First-principles data

At the hybrid DFT (HSE06) level, Mg_{B}–V_{N} in c-boron nitride (in its lowest form at each charge) (remark: not checked against measurements) shows a change in defect formation energy at -1.5% volumetric strain under hydrostatic deformation, charge state -1, Fermi level at the VBM of 229 meV, a change in defect formation energy at +1.5% volumetric strain under hydrostatic deformation, charge state -1, Fermi level at the VBM of -234 meV, a ΔEf at -2% biaxial strain in the (001) plane, lowest-energy defect orientation, q = -1, EF = E_VBM of 57 meV, a ΔEf at +2% biaxial strain in the (001) plane, lowest-energy defect orientation, q = -1, EF = E_VBM of -835 meV, a formation enthalpy change of the defect in charge state -1 with uniaxial loading along [110] to -1% strain, preferred orientation, Fermi energy at the valence-band edge of -31 meV and a formation enthalpy change of the defect in charge state -1 with uniaxial loading along [110] to +1% strain, preferred orientation, Fermi energy at the valence-band edge of -270 meV. At the hybrid DFT (HSE06) level, V_{Al}–H_{i} in aluminum arsenide (AlAs) (in its lowest form at each charge) (remark: not checked against measurements) shows a change in defect formation energy at -1.5% volumetric strain under hydrostatic deformation, charge state -1, Fermi level at the VBM of -30 meV, a change in defect formation energy at +1.5% volumetric strain under hydrostatic deformation, charge state -1, Fermi level at the VBM of 14 meV, a ΔEf at +2% biaxial strain in the (001) plane, lowest-energy defect orientation, q = -1, EF = E_VBM of -170 meV, a formation enthalpy change of the defect in charge state -1 with uniaxial loading along [110] to -1% strain, preferred orientation, Fermi energy at the valence-band edge of -97 meV and a formation enthalpy change of the defect in charge state -1 with uniaxial loading along [110] to +1% strain, preferred orientation, Fermi energy at the valence-band edge of -52 meV. According to hybrid DFT (HSE06), Cu_{Ga} in gallium antimonide (GaSb) (in its lowest form at each charge) (remark: not checked against measurements) has a change in defect formation energy at -1.5% volumetric strain under hydrostatic deformation, charge state -2, Fermi level at the VBM of -38 meV, a change in defect formation energy at +1.5% volumetric strain under hydrostatic deformation, charge state -2, Fermi level at the VBM of 33 meV, a ΔEf at -2% biaxial strain in the (001) plane, lowest-energy defect orientation, q = -2, EF = E_VBM of -229 meV, a ΔEf at +2% biaxial strain in the (001) plane, lowest-energy defect orientation, q = -2, EF = E_VBM of -240 meV, a formation enthalpy change of the defect in charge state -2 with uniaxial loading along [110] to -1% strain, preferred orientation, Fermi energy at the valence-band edge of -136 meV and a formation enthalpy change of the defect in charge state -2 with uniaxial loading along [110] to +1% strain, preferred orientation, Fermi energy at the valence-band edge of -56 meV. At the hybrid DFT (HSE06) level, C_{Si}–S_{Si} in silicon (Si) (in its lowest form at each charge) shows a change in defect formation energy at -1.5% volumetric strain under hydrostatic deformation, charge state +1, Fermi level at the VBM of -156 meV, a change in defect formation energy at +1.5% volumetric strain under hydrostatic deformation, charge state +1, Fermi level at the VBM of 147 meV, a ΔEf at -2% biaxial strain in the (001) plane, lowest-energy defect orientation, q = +1, EF = E_VBM of -194 meV, a ΔEf at +2% biaxial strain in the (001) plane, lowest-energy defect orientation, q = +1, EF = E_VBM of 391 meV, a formation enthalpy change of the defect in charge state +1 with uniaxial loading along [110] to -1% strain, preferred orientation, Fermi energy at the valence-band edge of -59 meV and a formation enthalpy change of the defect in charge state +1 with uniaxial loading along [110] to +1% strain, preferred orientation, Fermi energy at the valence-band edge of 23 meV. At the hybrid DFT (HSE06) level, C_{Ge}–Ga_{Ge} in germanium (Ge) (in its lowest form at each charge) shows a change in defect formation energy at -1.5% volumetric strain under hydrostatic deformation, charge state -1, Fermi level at the VBM of -191 meV, a change in defect formation energy at +1.5% volumetric strain under hydrostatic deformation, charge state -1, Fermi level at the VBM of 182 meV, a ΔEf at -2% biaxial strain in the (001) plane, lowest-energy defect orientation, q = -1, EF = E_VBM of -443 meV, a ΔEf at +2% biaxial strain in the (001) plane, lowest-energy defect orientation, q = -1, EF = E_VBM of 128 meV, a formation enthalpy change of the defect in charge state -1 with uniaxial loading along [110] to -1% strain, preferred orientation, Fermi energy at the valence-band edge of -151 meV and a formation enthalpy change of the defect in charge state -1 with uniaxial loading along [110] to +1% strain, preferred orientation, Fermi energy at the valence-band edge of 32 meV. According to hybrid DFT (HSE06), a vacancy of Cd next to a vacancy of Te in zinc-blende CdTe (F-43m) (in its lowest form at each charge) (remark: not checked against measurements) has a hydrostatic strain-induced shift in formation energy for charge state q = 0 at ΔV/V = -1.5% of -19 meV, a hydrostatic strain-induced shift in formation energy for charge state q = 0 at ΔV/V = +1.5% of -3 meV, a formation energy relative to the unstrained crystal at -2% biaxial strain in the (001) plane, most stable orientation, defect charge 0 of -42 meV, a formation energy relative to the unstrained crystal at +2% biaxial strain in the (001) plane, most stable orientation, defect charge 0 of -24 meV, a formation energy at -1% strain under [110] uniaxial stress relative to the unstrained crystal, charge state 0, energetically most favourable orientation of -10 meV and a formation energy at +1% strain under [110] uniaxial stress relative to the unstrained crystal, charge state 0, energetically most favourable orientation of -7 meV. According to hybrid DFT (HSE06), S on As's site next to a vacancy of In in CuAu-I ordered InGaAs2 (P-4m2) (an ordered alloy, in its lowest form at each charge) (remark: not checked against measurements) has a change in defect formation energy at -1.5% volumetric strain under hydrostatic deformation, charge state -1, Fermi level at the VBM of -179 meV, a change in defect formation energy at +1.5% volumetric strain under hydrostatic deformation, charge state -1, Fermi level at the VBM of 156 meV, a strain-induced shift in formation energy under -2% in-plane biaxial strain on (001), q = -1, EF = E_VBM of -517 meV, a strain-induced shift in formation energy under +2% in-plane biaxial strain on (001), q = -1, EF = E_VBM of 356 meV, an E_form(ε = -1%) − E_form(ε = 0), uniaxial σ ∥ [100] in tetragonal indexing, q = -1, EF = EV, lowest-energy orientation of -204 meV and an E_form(ε = +1%) − E_form(ε = 0), uniaxial σ ∥ [100] in tetragonal indexing, q = -1, EF = EV, lowest-energy orientation of 25 meV.